Si(100) (2×1) reconstructed surface with every dimer atom capped by one Cl, reaction PH3 → PH2* + H* (opening one of the surface's Si-Si bonds), supercell area of 1.18 nm² by r2SCAN+rVV10 -> P–Si separation at the saddle point for the bond that forms 2.25 angstrom, H–Si separation at the saddle point for the bond that forms 1.91 angstrom, P–H separation at the saddle point for the bond that breaks 1.52 angstrom, Si-Si distance at the transition state, for a bond that the reaction breaks 3.16 angstrom, lower bound for the imaginary normal-mode frequency of the first-order saddle point 879 cm⁻¹